hafnium tin carbide (Hf₃SnC₄) in Pm, #6 | TM | near-Fermi-level density of states (DOS, window half-width ≈ 0.2 eV) 0.388 states/eV per atom
WIrNi4 in F-43m, -0.5% biaxial strain in the (001) plane | LAK | near-Fermi-level density of states (DOS, window half-width ≈ 0.2 eV) 1.020 states/eV per atom